ωB97X-D3(BJ) run on transition structure for gas-phase silyl-group transfer between SiH2I2 and SiH2Cl2 to form SiH2ISiHCl2 and HI, singlet-state reaction finished: forming H–I bond length = 2.09 angstrom, Mayer bond index for the forming H-I bond = 0.28
ωB97X-D3(BJ) run on the transition state of the gas-phase protolysis SiH2I2 + HBr → SiH2BrI + HI, singlet path finished: forming H–I bond length = 2.28 angstrom, Mayer bond index for the forming H-I bond = 0.20